{"compound": "Ta₃Ru", "space_group": "Cmcm", "method": "DFT-HSE06", "formation energy from the elements [eV/atom]": -0.34}
{"compound": "Ge₂BiGaTe₅", "space_group": "Cm", "system": "in the Ge₂BiSbTe₅ lattice", "method": "DFT-PBEsol", "remark": "doubtful: differences from other cells or methods may come from unequal k-meshes, smearings or other settings", "frequency of the lowest Γ-point optical mode (negative values denote imaginary frequencies) [cm-1]": -94.70}
{"compound": "TaRuNiCu", "space_group": "Pmmm", "method": "MACE-MPA-0 (machine-learned potential)", "incompressibility [GPa]": 239}
{"compound": "Na2Bi2O2SSe", "space_group": "P4mm", "system": "-0.75% uniaxial strain along [001]", "method": "DFT-PBEsol", "V/N [A^3/atom]": 18.7}
{"compound": "Mn₄Pd₄BiSb₃", "space_group": "P4̄3m", "method": "DFT-PBEsol", "highest spin magnetic moment among all atomic sites [μB]": 3.983, "ν_VRH": 0.400, "aggregate compressional wave velocity V_P [km s⁻¹]": 3.975, "polycrystalline shear wave velocity [km s⁻¹]": 1.624, "elastic Debye temperature θ_D [K]": 203.3}
{"compound": "BaCaBiF", "space_group": "P4/nmm", "method": "SevenNet-l3i5+D3(BJ) (machine-learned potential)", "formation energy from the elements [eV/atom]": -1.95}
{"compound": "V₃Mo₃Pd₂", "space_group": "R32", "method": "DFT-r2SCAN", "V/N [A^3/atom]": 14.5}
{"compound": "Cd₂Hg₅Te₇", "space_group": "R3m", "method": "DFT-r2SCAN", "mass density [g/cm^3]": 7.097, "average nearest-neighbor distance [Å]": 2.843, "cell length a [Å]": 4.649, "lattice parameter c [Å]": 79.53, "mean Hg-site bond distance (CN = 4) [Å]": 2.846}